DFT results

Task: estimate the B2GP-PLYP-D3(BJ)//ωB97X-D3(BJ) result for the gas-phase dissociative electron attachment e⁻ + C7F8 → C7F7 (SMILES F[C](F)c1c(F)c(F)c(F)c(F)c1F) + F⁻ (parent molecule: octafluorotoluene) (remark: not checked against measurements; spin-contaminated).
Answer: thermochemical threshold Eth(0 K) 1.77 eV

Q: What does r2SCAN+rVV10 give for the reaction Hf(MeCp)2Me(OMe) → C14H19HfO* + H* (by C-H scission; Hf(MeCp)2Me(OMe) = methoxo(methyl)bis(methylcyclopentadienyl)hafnium) at a full inhibitor layer of trimethoxy(propyl)silane (bound by Si(nPr)(OMe)3 → SiC6H15O3* + ½ H2; 1.9 per nm²), less one molecule per cell, on clean Ru(0001) surface (A = 1.57 nm² per cell) (remark: not checked against measurements; other bonds change too)?
A: The reaction energy to the adsorbed products, relative to the separated reactants is -2.02 eV.

Q: What does RPBE//r2SCAN+rVV10 give for the reaction I(g) → I(surface) on I/Cu(100) with 7.9 I atoms nm⁻² adsorbed on the originally clean surface (surface area of 1.01 nm² per cell) (remark: r2SCAN+rVV10 missed its lab check; a rebuilt layer, which a real surface needn't reach)?
A: The average reaction energy from zero to this coverage is -1.84 eV.

Q: What does HSE06 give for a vacancy of Ga next to interstitial H in beta-Ga2O3 in C2/m (in its lowest form at each charge) (remark: not checked against measurements)?
A: The E(1−/2−) - E_VBM is 2.10 eV, the linear pressure coefficient of ε(-1/-2) − E_VBM is 17 meV/GPa and the rate of change with pressure of EC − ET for the (-1/-2) level is 29 meV/GPa.